DFT results

Within HSE06 + spin-orbit coupling, holes in Y3TaO7 (space group Cmcm) is found to have a Seebeck coefficient at 900 K (doping 1e+18 per cm³) of 738 μV/K, a Seebeck coefficient at 900 K (doping 1e+19 per cm³) of 539 μV/K, a Seebeck coefficient at 900 K (doping 1e+20 per cm³) of 343 μV/K and a Seebeck coefficient at 900 K (doping 1e+21 per cm³) of 164 μV/K.

Electron transport in calcite-type NaNO3 was studied in r2SCAN + spin-orbit coupling, where its Seebeck coefficient at 900 K (doping 1e+18 per cm³) equals -760 μV/K, its Seebeck coefficient at 900 K (doping 1e+19 per cm³) equals -562 μV/K, its Seebeck coefficient at 900 K (doping 1e+20 per cm³) equals -364 μV/K and its Seebeck coefficient at 900 K (doping 1e+21 per cm³) equals -174 μV/K.

Within HSE06 + spin-orbit coupling, electron transport in AsTeS2 (space group P1, #1) is found to have a Seebeck coefficient at 900 K (doping 1e+18 per cm³) of -630 μV/K, a Seebeck coefficient at 900 K (doping 1e+19 per cm³) of -432 μV/K, a Seebeck coefficient at 900 K (doping 1e+20 per cm³) of -236 μV/K and a Seebeck coefficient at 900 K (doping 1e+21 per cm³) of -70 μV/K.

P-type transport in BaZnSn2F8 (space group P-1, #2) was studied in r2SCAN + spin-orbit coupling, where its Seebeck coefficient at 900 K (doping 1e+18 per cm³) equals 756 μV/K, its Seebeck coefficient at 900 K (doping 1e+19 per cm³) equals 558 μV/K, its Seebeck coefficient at 900 K (doping 1e+20 per cm³) equals 360 μV/K and its Seebeck coefficient at 900 K (doping 1e+21 per cm³) equals 162 μV/K.

Within HSE06 + spin-orbit coupling, holes in CaZnOSe (space group P63mc) is found to have a Seebeck coefficient at 900 K (doping 1e+18 per cm³) of 634 μV/K, a Seebeck coefficient at 900 K (doping 1e+19 per cm³) of 437 μV/K, a Seebeck coefficient at 900 K (doping 1e+20 per cm³) of 251 μV/K and a Seebeck coefficient at 900 K (doping 1e+21 per cm³) of 115 μV/K.

Within r2SCAN + spin-orbit coupling, p-type transport in D024 ZrPt3 (remark: The undoped crystal's own electrons and holes change the coefficient by 10 μV/K or more up to 10²⁰ per cm³ at 300 K, up to 10²¹ at 600 K and up to 10²¹ at 900 K, and the second set's often at heavier doping and lower temperature too. Those values, of which some even have their sign reversed, hang on the overlap, and on giving electrons and holes the same relaxation time. HSE06 gives these bands no gap) is found to have a Seebeck coefficient at 900 K (doping 1e+18 per cm³) of 1 μV/K, a Seebeck coefficient at 900 K (doping 1e+19 per cm³) of 1 μV/K, a Seebeck coefficient at 900 K (doping 1e+20 per cm³) of 3 μV/K and a Seebeck coefficient at 900 K (doping 1e+21 per cm³) of 25 μV/K.

P-type transport in LiLa2VO6 (space group P-1, #2) was studied in r2SCAN + spin-orbit coupling, where its Seebeck coefficient at 900 K (doping 1e+18 per cm³) equals 823 μV/K, its Seebeck coefficient at 900 K (doping 1e+19 per cm³) equals 624 μV/K, its Seebeck coefficient at 900 K (doping 1e+20 per cm³) equals 426 μV/K and its Seebeck coefficient at 900 K (doping 1e+21 per cm³) equals 227 μV/K.

Within r2SCAN + spin-orbit coupling, p-type transport in ZnMoN2 (space group P63mc, #186) (remark: The undoped crystal's own electrons and holes change the coefficient by 10 μV/K or more up to 10¹⁹ per cm³ at 300 K, up to 10²⁰ at 600 K and up to 10²⁰ at 900 K, and the second set's often at heavier doping and lower temperature too. Those values, of which some even have their sign reversed, hang on the gap, and on giving electrons and holes the same relaxation time. r2SCAN usually makes a gap too narrow. HSE06 gives these bands a gap of 0.53 eV) is found to have a Seebeck coefficient at 900 K (doping 1e+18 per cm³) of -90 μV/K, a Seebeck coefficient at 900 K (doping 1e+19 per cm³) of -77 μV/K and a Seebeck coefficient at 900 K (doping 1e+20 per cm³) of 49 μV/K.

Electron transport in RuAsP (space group Pmn21, #31) was studied in r2SCAN + spin-orbit coupling (remark: The undoped crystal's own electrons and holes change the coefficient by 10 μV/K or more up to 10¹⁹ per cm³ at 600 K and up to 10²⁰ at 900 K, and the second set's often at heavier doping and lower temperature too. Those values hang on the gap, and on giving electrons and holes the same relaxation time. r2SCAN usually makes a gap too narrow. HSE06 gives these bands a gap of 0.95 eV), where its Seebeck coefficient at 900 K (doping 1e+18 per cm³) equals -28 μV/K, its Seebeck coefficient at 900 K (doping 1e+19 per cm³) equals -162 μV/K, its Seebeck coefficient at 900 K (doping 1e+20 per cm³) equals -278 μV/K and its Seebeck coefficient at 900 K (doping 1e+21 per cm³) equals -131 μV/K.

Holes in AgCuAl2Se4 (space group I-42m) was studied in r2SCAN + spin-orbit coupling (remark: The undoped crystal's own electrons and holes change the coefficient by 10 μV/K or more up to 10¹⁸ per cm³ at 900 K, and the second set's often at heavier doping and lower temperature too. Those values hang on the gap, and on giving electrons and holes the same relaxation time. r2SCAN usually makes a gap too narrow. HSE06 gives these bands a gap of 1.68 eV), where its Seebeck coefficient at 900 K (doping 1e+18 per cm³) equals 690 μV/K, its Seebeck coefficient at 900 K (doping 1e+19 per cm³) equals 553 μV/K, its Seebeck coefficient at 900 K (doping 1e+20 per cm³) equals 358 μV/K and its Seebeck coefficient at 900 K (doping 1e+21 per cm³) equals 179 μV/K.

Within HSE06 + spin-orbit coupling, electron transport in CaCuAsO4 (space group Imma, #74) is found to have a Seebeck coefficient at 900 K (doping 1e+18 per cm³) of -589 μV/K, a Seebeck coefficient at 900 K (doping 1e+19 per cm³) of -392 μV/K, a Seebeck coefficient at 900 K (doping 1e+20 per cm³) of -202 μV/K and a Seebeck coefficient at 900 K (doping 1e+21 per cm³) of -67 μV/K.

Within HSE06 + spin-orbit coupling, electron transport in Rb2Se3 (space group Cmc21, #36) is found to have a Seebeck coefficient at 900 K (doping 1e+18 per cm³) of -606 μV/K, a Seebeck coefficient at 900 K (doping 1e+19 per cm³) of -408 μV/K, a Seebeck coefficient at 900 K (doping 1e+20 per cm³) of -216 μV/K and a Seebeck coefficient at 900 K (doping 1e+21 per cm³) of -56 μV/K.

Within HSE06 + spin-orbit coupling, electron transport in MgGa2SiAs4 (space group I-42m, #121) is found to have a Seebeck coefficient at 900 K (doping 1e+18 per cm³) of -509 μV/K, a Seebeck coefficient at 900 K (doping 1e+19 per cm³) of -316 μV/K and a Seebeck coefficient at 900 K (doping 1e+20 per cm³) of -154 μV/K.

Within r2SCAN + spin-orbit coupling, electron transport in As2Se2S (space group C2/m, #12) (remark: The undoped crystal's own electrons and holes change the coefficient by 10 μV/K or more up to 10¹⁸ per cm³ at 900 K, and the second set's often at heavier doping and lower temperature too. Those values hang on the gap, and on giving electrons and holes the same relaxation time. r2SCAN usually makes a gap too narrow. HSE06 gives these bands a gap of 1.08 eV) is found to have a Seebeck coefficient at 900 K (doping 1e+18 per cm³) of -385 μV/K, a Seebeck coefficient at 900 K (doping 1e+19 per cm³) of -392 μV/K, a Seebeck coefficient at 900 K (doping 1e+20 per cm³) of -215 μV/K and a Seebeck coefficient at 900 K (doping 1e+21 per cm³) of -87 μV/K.

Electrons in PbSe2 (space group I4/mcm) was studied in HSE06 + spin-orbit coupling, where its Seebeck coefficient at 900 K (doping 1e+18 per cm³) equals -48 μV/K, its Seebeck coefficient at 900 K (doping 1e+19 per cm³) equals -65 μV/K and its Seebeck coefficient at 900 K (doping 1e+20 per cm³) equals -107 μV/K.

Within r2SCAN + spin-orbit coupling, electron transport in Cd(BH4)2 (space group P42nm, #102) is found to have a Seebeck coefficient at 900 K (doping 1e+18 per cm³) of -551 μV/K, a Seebeck coefficient at 900 K (doping 1e+19 per cm³) of -355 μV/K and a Seebeck coefficient at 900 K (doping 1e+20 per cm³) of -182 μV/K.